{"formula": "monoclinic molybdenum ditelluride", "sg": "No. 12", "xc": "optB88-vdW", "near-Fermi-level density of states (DOS, window half-width ≈ 0.2 eV) [states/eV per atom]": 0.318}
{"formula": "monoclinic MoWSSe₃", "sg": "No. 11", "case": "at 1.5 GPa", "xc": "GFN1-xTB (tight binding)", "remark": "doubtful", "electron effective mass [m_e]": 0.73}
{"formula": "tetragonal SnMnNa₂Se₄", "sg": "No. 82", "xc": "GGA-PBEsol", "cell parameter a [Å]": 6.831, "cell length c [Å]": 9.643, "crystallographic density Dx [g/cm^3]": 3.952, "mean distance to the closest neighbouring atom [Å]": 2.589, "distance from selenium to the closest atom in its first coordination shell [Å]": 2.465, "distance from Se to its farthest first-shell neighbor [Å]": 2.987}
{"formula": "Pb4Cd2TeSSe4", "sg": "C2", "case": "+1.6% biaxial strain in the (100) plane, other dimensions held", "xc": "HSE", "computed VBM–CBM gap [eV]": 0.93}